a single Mn adatom on Cu(111) under 1.5% of biaxial compression was studied in r2SCAN+rVV10, where its closest Cu separation at the diffusion saddle point (lowest-barrier hop) equals 2.41 angstrom, its vertical distance above the clean surface's outermost atom at the saddle of the minimum-barrier hop equals 1.95 angstrom, its Bader charge at the transition state of the lowest-barrier hop equals 0.60 e and its adatom local spin magnetic moment, magnitude, by Hirshfeld analysis at the saddle of the minimum-barrier hop equals 4.87 μB.